1. monoclinic RuCu₅ (C2/m), (100) surface plane, 15.4 Å film: GGA-PBEsol calculated band gap 0.00 eV
2. monoclinic GaAlTe₃ (Cc): GGA-PBEsol volume 30.7 Å³/atom
3. monoclinic Ni₂AlP (P2₁/c), (010) surface plane, 13.6 Å film: HSE density of states within about 0.2 eV of the Fermi energy 0.264 states/eV per atom
4. tetragonal Mn₄CuAl₅ (P4/mmm), (110) surface plane, 3.9 Å film: PBEsol+DMFT largest paramagnetic-state d-shell local moment at long times 2.963 μ_B, largest instantaneous d-shell moment m_inst 3.240 μ_B
5. tetragonal Sr₂Zn₃Ga₅ (P-4m2), neutral Sr vacancy defect, 30-atom cell, from the pure elements: HSE (remark: doubtful: it includes the strain energy of another functional's geometry) defect formation enthalpy ΔHf 3.17 eV
6. tetragonal Sr₂Pd (I4/mcm), (100) surface plane, 14.9 Å film: PET-MAD-S 1.6 (machine-learned potential) γ_surf 0.40 J m⁻²
7. Y2Cu6Al (P-3m1): GGA-PBEsol elastic modulus C33 152.9 GPa, elastic modulus C44 38.00 GPa, Poisson's ratio (Hill) 0.361, longitudinal sound velocity vl (polycrystalline) 4.682 km s⁻¹, S-wave velocity of the polycrystalline material 2.183 km s⁻¹, Debye temperature from elastic constants 293.2 K
8. orthorhombic YMn₄Si₂ (Cmmm): HISS density of states within about 0.2 eV of the Fermi energy 0.378 states/eV per atom
9. MgPb2S3 (Immm), neutral S-on-Pb antisite, 30-atom cell, from the pure elements: r2SCAN+rVV10 defect formation enthalpy ΔHf 3.54 eV
10. NiSeS, isolated sheet: r²SCAN (remark: doubtful) thickness t measured between outermost atomic centres 7.304 Å
11. InAl5P4As2 (Pm), neutral P vacancy (site 2 of 4), 24-atom cell, from the pure elements: mBEEF (remark: doubtful: it includes the strain energy of another functional's geometry) defect formation enthalpy ΔHf 4.60 eV
12. triclinic Bi₆Sb₃AsSe₄ (P1): PET-MAD-S 1.6 (machine-learned potential) modulus of rigidity (Hill average) 15.77 GPa, Young's modulus (Voigt–Reuss–Hill average) 40.69 GPa, maximum zone-centre vibrational frequency of the computational cell 171.3 1/cm, mixing enthalpy with respect to C2/m Bi₃Sb₂Se₂ and C2/m Bi₃As₂Se₂ 4.833 meV/atom, Poisson's ratio (Hill) 0.290, longitudinal sound velocity vl (polycrystalline) 2.668 km s⁻¹